DFT results

r2SCAN+U run on Cr1 Fe1 La2 O6 (P2_1/c) finished: magnetic moment = 0.0 μB/atom
r²SCAN run on titanium dioxide (TiO2) (P3_221) finished: magnetic moment = 0.0 μB/atom
HSE run on Ba2 Nb2 O7 (C2/m) finished: magnetic moment = 0.0 μB/atom
r²SCAN run on Se3 Sr1 Y2 (P-3m1) finished: magnetic moment = 0.0 μB/atom
r²SCAN run on LaMg4Ir (P-62m) finished: magnetic moment = 0.0 μB/atom
r²SCAN run on Mg2 Mn2 O9 Ta2 (P-3c1) finished: magnetic moment = 0.0 μB/atom
r²SCAN run on Au3 Rb2 (Immm) finished: magnetic moment = 0.0 μB/atom
r²SCAN run on B4 Ga8 O18 (Cm) finished: magnetic moment = 0.0 μB/atom
GGA-PBEsol run on cubic perovskite BaNbO3 (Pm-3m) finished: magnetic moment = 0.0 μB/atom
r2SCAN+U run on nickel niobate (NiNb2O6) (P-1) (remark: the magnetic order is undecided) finished: magnetic moment = 0.2 μB/atom
r2SCAN+rVV10 run on Cd1 Li2 Sn1 (Fm-3m) finished: magnetic moment = 0.0 μB/atom
r²SCAN run on Sb1 Si1 V6 (Pm-3) finished: magnetic moment = 0.0 μB/atom
r2SCAN+rVV10 run on Mo3Al2C (P4132) finished: magnetic moment = 0.0 μB/atom
r²SCAN run on Al31 Hf1 O48 (R3) (remark: the magnetic order is undecided) finished: magnetic moment = 0.0 μB/atom
r2SCAN+rVV10 run on Cd2 I1 Sb1 (Pna2_1) finished: magnetic moment = 0.0 μB/atom
r2SCAN+rVV10 run on Ba2Ca2Bi3 (Fdd2) finished: magnetic moment = 0.0 μB/atom
r2SCAN+rVV10 run on scandium selenite (Sc2(SeO3)3) (P6_3/m) finished: magnetic moment = 0.0 μB/atom
r²SCAN run on Co1 Mn3 Si1 (P2_13) (remark: the magnetic order is undecided) finished: magnetic moment = 0.7 μB/atom
GGA-PBEsol run on N3 Ti1 Zr2 (Immm) finished: magnetic moment = 0.0 μB/atom
r2SCAN+rVV10 run on Pd2 Se1 (Pnma) finished: magnetic moment = 0.0 μB/atom
r²SCAN run on alpha-Mg2V2O7 (P21/c) finished: magnetic moment = 0.0 μB/atom
r2SCAN+rVV10 run on MgBe2P2 (P-3m1) finished: magnetic moment = 0.0 μB/atom
HSE run on Li4As2O7 (P-1) finished: magnetic moment = 0.0 μB/atom
r²SCAN run on Co2 O5 P1 (I4_1/amd) finished: magnetic moment = 0.0 μB/atom